Calculated properties

Compound, Space group, Theory, Result
Ba7Pd(BO3)6, R-3, r²SCAN, shortest B–O distance 1.36 Å; shortest Pd–O distance 2.05 Å; shortest Ba–O distance 2.64 Å
BaAg2Sb2, P4/nmm, r2SCAN+rVV10, shortest Ag–Sb distance 2.72 Å; shortest Ba–Sb distance 3.63 Å
Li2PaRuO6, R-3, r²SCAN, shortest Ru–O distance 1.95 Å; shortest Li–O distance 1.96 Å; shortest Pa–O distance 2.18 Å
Fe6BP2, P-62m, r²SCAN, shortest Fe–B distance 2.13 Å; shortest Fe–P distance 2.28 Å